Relaxed structures from a DFT study of Mg on Zr's site in HfZrO4 (P-1)

They can include metastable forms and reference structures, such as a clean host or a free molecule. Learned potentials proposed many of the starting structures, and made any amorphous part.

A periodic cell (Hf12MgO48Zr11, charge +2), relaxed in HSE06 with forces of up to 0.16 eV/Å left:
72
Lattice="-6.0065 5.1987 -5.2178 -6.0416 -5.2094 -5.2139 -3.3502 0.0228 10.493" pbc="T T T"
O -8.587 -0.765 -7.079
O -9.184 1.866 -7.03
Mg -10.47 -0.089 -6.674
Hf -7.491 -2.33 -6.337
O -11 -1.368 -5.253
O -6.378 -3.955 -5.167
O -11.209 1.274 -5.089
O -6.256 1.282 -5.094
O -8.157 3.327 -4.569
O -8.135 -1.746 -4.425
Hf -4.987 -2.811 -4.158
Hf -9.867 -2.821 -4.11
Hf -9.896 2.431 -3.981
Zr -12.024 -0.24 -3.682
Zr -6.965 -0.203 -3.662
O -8.665 0.877 -3.425
O -10.477 -1.353 -2.677
O -5.379 -1.376 -2.69
O -5.403 3.785 -2.72
O -5.813 -3.95 -2.593
O -5.805 1.284 -2.47
O -10.944 1.331 -2.401
O -7.735 4.209 -1.872
O -12.8 -0.912 -1.806
O -7.67 -0.941 -1.796
O -2.466 -0.876 -1.817
Zr -9.34 0.175 -1.472
Zr -4.24 0.181 -1.499
Zr -14.453 0.257 -1.459
Hf -6.394 -2.46 -1.076
Hf -6.468 2.787 -1.068
O -3.117 1.758 -0.842
O -8.103 -3.57 -0.734
O -8.18 1.676 -0.733
O -10.008 -1.27 -0.052
O -4.841 -1.314 -0.092
O -5.383 1.21 0.151
O -10.5 1.278 0.217
O -7.17 -1.716 0.802
O -7.278 3.563 0.78
O -12.379 -1.608 0.862
Hf -8.876 -2.801 1.112
Hf -8.893 2.39 1.133
Zr -0.949 -0.274 1.524
Zr -11.055 -0.243 1.607
Zr -6.032 -0.206 1.562
O -2.652 0.828 1.809
O -7.668 -4.215 1.947
O -7.7 0.891 1.898
O -12.514 1.616 2.189
O -9.574 -1.321 2.54
O -4.503 -1.358 2.576
O -9.511 3.904 2.553
O -10.053 -3.819 2.749
O -4.927 1.343 2.785
O -9.966 1.377 2.8
O -6.808 -0.968 3.548
Zr -3.344 0.224 3.738
Zr -8.441 0.245 3.798
Hf -10.52 2.894 4.144
Hf -5.571 -2.447 4.213
Hf -5.564 2.845 4.184
O -7.265 1.743 4.508
O -7.224 -3.637 4.763
O -9.192 -1.262 5.176
O -4.104 -1.265 5.189
O -9.097 3.967 5.173
O -4.425 1.317 5.376
O -6.473 -1.65 6.111
Hf -8.023 2.401 6.402
Zr -5.055 -0.089 6.832
O -6.828 0.876 7.069
